Simulation summary

1. In6AlAs4Sb3 (space group Cm), Sn substituting for In (site 3 of 6), 1 in 18: r2SCAN cell length a 7.693 Å, length of lattice vector b 4.443 Å, unit cell dimension c 25.29 Å, ⟨d_NN⟩ (dopant site, 4-fold coordination) 2.686 Å, atomic volume change ΔΩ/Ω_0 0.610 %
2. SnP2O6F2 (space group P-3), sheet, 1 layer: HSEsol ionization energy 9.95 eV